Calculated properties

With ωB97X-D3(BJ), we obtain for the gas-phase abstraction WCl5 + CH3 → WCl4 + CH3Cl a transition-state entropy relative to the separated reactants at 298 K and 1 bar for the triplet pathway of -113.9 J/(mol K) and a ZPE(TS) − ZPE(separated reactants) for the triplet channel of 8.1 kJ/mol.
With ωB97X-D3(BJ), we obtain for oxygen atom transfer between MoO$_{2}$Br$_{2}$ and CO to give MoOBr$_{2}$ and CO$_{2}$ in the gas phase a transition-state entropy relative to the separated reactants at 298 K and 1 bar for the triplet pathway of -126.8 J/(mol K) and a ZPE(TS) − ZPE(separated reactants) for the triplet channel of 1.0 kJ/mol.
With ωB97X-D3(BJ), we obtain for the gas-phase formation of SiH₂ClNHN(CH₃)₂ and HCl from SiH₂Cl₂ and (CH₃)₂NNH₂ by protonolysis a ΔS‡(298 K, 1 bar) relative to separated reactants on the singlet surface of -176.2 J/(mol K) and a change in zero-point energy on going from the free reactants to the singlet transition state of -2.9 kJ/mol.
With ωB97X-D3(BJ), we obtain for the gas-phase protolysis WF6 + N2H4 → W(NH2NH)F5 + HF a ΔS‡(298 K, 1 bar) relative to separated reactants on the singlet surface of -158.5 J/(mol K) and a change in zero-point energy on going from the free reactants to the singlet transition state of 2.5 kJ/mol.
With ωB97X-D3(BJ), we obtain for the gas-phase oxidative addition CoCp(CO) + H2O → CoHCp(OH)(CO) a ΔS‡(298 K, 1 bar) relative to separated reactants on the singlet surface of -164.9 J/(mol K) and a change in zero-point energy on going from the free reactants to the singlet transition state of 2.2 kJ/mol.
Calculations on the gas-phase reaction Ru(cyclo[CHCHCHCHN])(EtCp) + Si(OH)4 → Ru(OSi(OH)3)(EtCp) + cyclo[CHCHCHCHNH] (second reactant: a molecular model of a silanol, in a model with no Si-H; surface modeled: silica) with ωB97X-D3(BJ) yield a ΔS‡(298 K, 1 bar) relative to separated reactants on the singlet surface of -182.5 J/(mol K) and a change in zero-point energy on going from the free reactants to the singlet transition state of -6.9 kJ/mol.
With ωB97X-D3(BJ), we obtain for the homogeneous gas-phase protolytic reaction between Pt(CH$_{3}$)$_{2}$(CO)$_{2}$ and HCl producing Pt(CH$_{3}$)Cl(CO)$_{2}$ and CH$_{4}$ a ΔS‡(298 K, 1 bar) relative to separated reactants on the singlet surface of -144.2 J/(mol K) and a change in zero-point energy on going from the free reactants to the singlet transition state of 0.8 kJ/mol.
With ωB97X-D3(BJ), we obtain for the gas-phase formation of WOCl$_{3}$I and SiH$_{2}$ClI from WOCl$_{4}$ and SiH$_{2}$I$_{2}$ via ligand exchange a ΔS‡(298 K, 1 bar) relative to separated reactants on the singlet surface of -181.6 J/(mol K) and a change in zero-point energy on going from the free reactants to the singlet transition state of 2.7 kJ/mol.
With ωB97X-D3(BJ), we obtain for the gas-phase protolysis CoCp2 + HCOOH → Co(HCOO)Cp + CpH an activation entropy at 298 K and 1 bar relative to the separated reactants on the doublet surface of -163.3 J/(mol K) and a ZPE contribution to ΔH‡ relative to the separated reactants on the doublet surface of -7.9 kJ/mol.
Calculations on gas-phase NH₃ activation by IrCl₃ through oxidative addition to yield IrH(NH₂)Cl₃ with ωB97X-D3(BJ) yield a transition-state entropy relative to the separated reactants at 298 K and 1 bar for the triplet pathway of -158.9 J/(mol K) and a ZPE(TS) − ZPE(separated reactants) for the triplet channel of -2.7 kJ/mol.
Calculations on gas-phase HCl activation by Pt(PF$_{3}$)$_{3}$ through oxidative addition to yield PtHCl(PF$_{3}$)$_{3}$ with ωB97X-D3(BJ) yield a ΔS‡(298 K, 1 bar) relative to separated reactants on the singlet surface of -144.7 J/(mol K) and a change in zero-point energy on going from the free reactants to the singlet transition state of 1.6 kJ/mol.
Calculations on the gas-phase reaction HfCp2Cl2 + SiH3OSiOSiH3 → Hf(SiCl(OSiH3)2)Cp2Cl (second reactant: a molecular model of a twofold Si, which is a silylene; surface modeled: silica) with ωB97X-D3(BJ) yield a ΔS‡(298 K, 1 bar) relative to separated reactants on the singlet surface of -195.8 J/(mol K) and a change in zero-point energy on going from the free reactants to the singlet transition state of 3.3 kJ/mol.
Calculations on the gas-phase ligand exchange Al(CH3CH(CH3)O)(CH3)2 + Si2H6 → AlH(CH3CH(CH3)O)(CH3) + CH3SiH2SiH3 with ωB97X-D3(BJ) yield a ΔS‡(298 K, 1 bar) relative to separated reactants on the singlet surface of -204.4 J/(mol K) and a change in zero-point energy on going from the free reactants to the singlet transition state of 11.4 kJ/mol.
With ωB97X-D3(BJ), we obtain for the gas-phase reaction NH3 + cyclo[OSiH2OSiH2] → NH2SiH2OSiH2OH (second reactant: a molecular model of a siloxane ring of two Si; surface modeled: silica) a ΔS‡(298 K, 1 bar) relative to separated reactants on the singlet surface of -138.0 J/(mol K) and a change in zero-point energy on going from the free reactants to the singlet transition state of 8.7 kJ/mol.
With ωB97X-D3(BJ), we obtain for the gas-phase oxygen transfer Ir(C2H4)Cp + N2O → IrO(C2H4)Cp + N2 (remark: spin-contaminated) a ΔS‡(298 K, 1 bar) relative to separated reactants on the singlet surface of -150.0 J/(mol K) and a change in zero-point energy on going from the free reactants to the singlet transition state of -1.1 kJ/mol.
Calculations on the gas-phase conversion of WCl$_{5}$ to W(SiH$_{3}$)Cl$_{4}$ via silylation by Si$_{2}$H$_{6}$ with release of SiH$_{3}$Cl with ωB97X-D3(BJ) yield an activation entropy at 298 K and 1 bar relative to the separated reactants on the doublet surface of -173.3 J/(mol K) and a ZPE contribution to ΔH‡ relative to the separated reactants on the doublet surface of 7.1 kJ/mol.
With ωB97X-D3(BJ), we obtain for the homogeneous gas-phase protolytic reaction between Al(CH$_{3}$)$_{3}$ and HI producing Al(CH$_{3}$)$_{2}$I and CH$_{4}$ a ΔS‡(298 K, 1 bar) relative to separated reactants on the singlet surface of -144.6 J/(mol K) and a change in zero-point energy on going from the free reactants to the singlet transition state of 4.0 kJ/mol.
Calculations on the insertion channel of the gas-phase SiHCl + SiH(CH$_{3}$)$_{3}$ reaction leading to CH$_{3}$Si(CH$_{3}$)$_{2}$SiH$_{2}$Cl with ωB97X-D3(BJ) yield a ΔS‡(298 K, 1 bar) relative to separated reactants on the singlet surface of -161.3 J/(mol K) and a change in zero-point energy on going from the free reactants to the singlet transition state of 5.2 kJ/mol.
With ωB97X-D3(BJ), we obtain for the gas-phase abstraction Ni(tmeda)Cl2 + H → Ni(CH3N(CH2)CH2CH2N(CH3)CH3)Cl2 + H2 (tmeda: tetramethylethylenediamine) (remark: spin-contaminated) an activation entropy at 298 K and 1 bar relative to the separated reactants on the doublet surface of -110.3 J/(mol K) and a ZPE contribution to ΔH‡ relative to the separated reactants on the doublet surface of 5.4 kJ/mol.
With ωB97X-D3(BJ), we obtain for the gas-phase ligand exchange Ru(C2H5)Cp(CO)2 + AlCl3 → RuCpCl(CO)2 + Al(C2H5)Cl2 a ΔS‡(298 K, 1 bar) relative to separated reactants on the singlet surface of -177.3 J/(mol K) and a change in zero-point energy on going from the free reactants to the singlet transition state of -2.9 kJ/mol.
With ωB97X-D3(BJ), we obtain for the gas-phase reaction MoO2Br2 + Si(OOH)(OSiH3)3 → MoO2(OOSi(OSiH3)3)Br + HBr (second reactant: a molecular model of a hydroperoxide; surface modeled: silica) (remark: another of the model's groups binds in the highest saddle, which may lie too low) a ΔS‡(298 K, 1 bar) relative to separated reactants on the singlet surface of -202.3 J/(mol K) and a change in zero-point energy on going from the free reactants to the singlet transition state of -11.2 kJ/mol.
Calculations on the gas-phase reaction Mo(CO)5 + HOSiH2OSiH2OH → MoH(OSiH2OSiH2OH)(CO)5 (second reactant: a molecular model of a pair of neighbouring silanols; surface modeled: silica) with ωB97X-D3(BJ) yield a ΔS‡(298 K, 1 bar) relative to separated reactants on the singlet surface of -179.6 J/(mol K) and a change in zero-point energy on going from the free reactants to the singlet transition state of -11.5 kJ/mol.
With ωB97X-D3(BJ), we obtain for the gas-phase reaction MoOF4 + SiCl(OSiH3)3 → MoOClF3 + SiF(OSiH3)3 (second reactant: a molecular model of a chloride; surface modeled: silica) a ΔS‡(298 K, 1 bar) relative to separated reactants on the singlet surface of -215.4 J/(mol K) and a change in zero-point energy on going from the free reactants to the singlet transition state of 4.0 kJ/mol.
Calculations on the gas-phase reaction HfCpCl3 + Si(NH2)3 → HfCpCl2 + SiCl(NH2)3 (second reactant: a molecular model of a K centre, which is a threefold Si with an unpaired electron; surface modeled: silicon nitride) with ωB97X-D3(BJ) (remark: another of the model's groups binds in the highest saddle, which may lie too low) yield an activation entropy at 298 K and 1 bar relative to the separated reactants on the doublet surface of -220.0 J/(mol K) and a ZPE contribution to ΔH‡ relative to the separated reactants on the doublet surface of 10.1 kJ/mol.
With ωB97X-D3(BJ), we obtain for the protonolysis channel of the gas-phase Zn(C$_{2}$H$_{5}$)$_{2}$ + HN(CH$_{3}$)$_{2}$ reaction leading to Zn(N(CH$_{3}$)$_{2}$)(C$_{2}$H$_{5}$) + C$_{2}$H$_{6}$ a ΔS‡(298 K, 1 bar) relative to separated reactants on the singlet surface of -165.5 J/(mol K) and a change in zero-point energy on going from the free reactants to the singlet transition state of -10.9 kJ/mol.
Calculations on the gas-phase reaction MoCl5 + SiH(OSiH3)3 → Mo(Si(OSiH3)3)Cl4 + HCl (second reactant: a molecular model of a hydride; surface modeled: silica) with ωB97X-D3(BJ) (remark: another of the model's groups binds in the highest saddle, which may lie too low) yield an activation entropy at 298 K and 1 bar relative to the separated reactants on the doublet surface of -212.7 J/(mol K) and a ZPE contribution to ΔH‡ relative to the separated reactants on the doublet surface of -2.7 kJ/mol.
With ωB97X-D3(BJ), we obtain for the gas-phase protolysis Si(CH3)3(N(CH3)2) + HI → SiI(CH3)2(N(CH3)2) + CH4 a ΔS‡(298 K, 1 bar) relative to separated reactants on the singlet surface of -157.5 J/(mol K) and a change in zero-point energy on going from the free reactants to the singlet transition state of 6.1 kJ/mol.
With ωB97X-D3(BJ), we obtain for the gas-phase silylation Al(C2H5)3 + Si2H6 → Al(C2H5)2(SiH3) + SiH3CH2CH3 a ΔS‡(298 K, 1 bar) relative to separated reactants on the singlet surface of -188.6 J/(mol K) and a change in zero-point energy on going from the free reactants to the singlet transition state of 13.8 kJ/mol.
Calculations on the gas-phase reaction WCl5 + SiH(NH2)3 → WHCl4 + SiCl(NH2)3 (second reactant: a molecular model of a hydride on nitride; surface modeled: silicon nitride) with ωB97X-D3(BJ) (remark: another of the model's groups binds in the highest saddle, which may lie too low) yield an activation entropy at 298 K and 1 bar relative to the separated reactants on the doublet surface of -210.3 J/(mol K) and a ZPE contribution to ΔH‡ relative to the separated reactants on the doublet surface of 15.1 kJ/mol.
Calculations on the gas-phase ligand exchange MoOCl4 + SiH3N(CH3)2 → MoO(N(CH3)2)Cl3 + SiH3Cl with ωB97X-D3(BJ) yield a ΔS‡(298 K, 1 bar) relative to separated reactants on the singlet surface of -211.9 J/(mol K) and a change in zero-point energy on going from the free reactants to the singlet transition state of 10.7 kJ/mol.
With ωB97X-D3(BJ), we obtain for the gas-phase reaction CoCp2 + Si(NH2)4 → Co(NHSi(NH2)3)Cp + CpH (second reactant: a molecular model of an amino group; surface modeled: silicon nitride) (remark: another of the model's groups binds in the highest saddle, which may lie too low) an activation entropy at 298 K and 1 bar (from separated reactants, quartet path) of -151.7 J/(mol K) and a zero-point contribution to the activation enthalpy (from separated reactants, quartet path) of -9.8 kJ/mol.
With ωB97X-D3(BJ), we obtain for the gas-phase oxidative addition Ir(acac)(cod) + SiH4 → IrH(SiH3)(acac)(cod) (acac: acetylacetonate, cod: 1,5-cyclooctadiene) a ΔS‡(298 K, 1 bar) relative to separated reactants on the singlet surface of -153.0 J/(mol K) and a change in zero-point energy on going from the free reactants to the singlet transition state of 7.4 kJ/mol.